Calculated properties

Formula, Symmetry, Method, Mean interband ε2 from 800 to 2500 nm
Ni2NbGa, P63/mmc, r2SCAN, 23
La8SiSe4S3, R-3m, r2SCAN+rVV10, 12
LaScMg2, P4/mmm, r2SCAN, 37
LaRuPd2Ga4, R-3m, r2SCAN, 22
NiIrGe2, Pmn21, r2SCAN, 21
CaNiZnGe2, I-4m2, r2SCAN, 19
AgAu5Al, P4/mmm, r2SCAN, 38
EuAl4, I4/mmm, r2SCAN, 31
BaMgAlSi2, I-4m2, r2SCAN, 17
PdSnAs, P21/c, r2SCAN, 31
RhPtZn4Si2, P-6m2, r2SCAN, 11
La3Zn2Ge4, C2/m, r2SCAN, 31
AgNb2Te4, Pm, r2SCAN+rVV10, 13
LaYAlGe, Amm2, r2SCAN, 19
PtGaAl4, I41/amd, r2SCAN, 13
Zr2NbRu5Si2, P4/mbm, r2SCAN, 16
YRh6Ge3Si, P-6m2, r2SCAN, 34
Ir2Pt, Immm, r2SCAN, 78
NiPdGe2, P21/m, r2SCAN, 27
Zr4GeP2, Cmcm, r2SCAN, 40
FeZn, Pmma, r2SCAN, 35
Ca2Ir2GaSn3, Cm, r2SCAN, 25
Pd4AuSe, C2/c, r2SCAN, 45
HfNbBi, C2/m, r2SCAN, 22
TlAgI3, P21/m, r2SCAN+rVV10, 10
Ru2Pt, I4/mmm, r2SCAN, 91
Sc4GaPSe2, P2/m, r2SCAN, 22
YNi3As2, P-3m1, r2SCAN, 24
Ca2MgRh4As3, P-4m2, r2SCAN, 35
SrGa3Al, I4mm, r2SCAN, 25
YPd2Pt, P4/mmm, r2SCAN, 7.2
Sc4SiTe3, I4/mmm, r2SCAN, 9.4